Simulation summary

- PdV7 in I4/mmm, tetragonal, neutral vanadium monovacancy (v(V)) (next to 2 Pd and 12 V), 32-atom cell: DFT (r2SCAN) mean density of states in a window of roughly ±0.4 eV centred on EF 1.113 states/eV per atom
- tetragonal V2ZnO4, Pd at the Zn position (Pd(Zn)), 1 in 4: DFT-PBEsol (remark: not the ground state) mean density of states in a window of roughly ±0.4 eV centred on EF 0.661 states/eV per atom, spin polarization near the Fermi level 76.03 %, total spin moment per cell 13.64 μ_B, maximum spin magnetic moment on a single atom 1.427 μ_B
- Ti3VSi2Ge2 in Pmmm, neutral Ge vacancy, 32-atom cell: r²SCAN+SOC mean density of states in a window of roughly ±0.4 eV centred on EF 0.668 states/eV per atom
- beta-Cr2N, In at the Cr position (In(Cr)), 1 in 18: OFR2 mean density of states in a window of roughly ±0.4 eV centred on EF 1.043 states/eV per atom